Crystal & Symmetry & Theory & Volume [Å³/atom] \\
\hline
Zn$_{2}$CdHgTe$_{4}$ & I$\bar{4}$2m & SevenNet-0+D3(BJ) (machine-learned potential) & 31 \\
LaPdCuSn2 & P21/m & r2SCAN meta-GGA & 22 \\
Sb$_{2}$Se$_{5}$ & C2/m & r2SCAN+D3(BJ) & 33 \\
Ta$_{2}$NbW$_{2}$Mo$_{4}$ & C2/m & GGA-PBEsol & 16 \\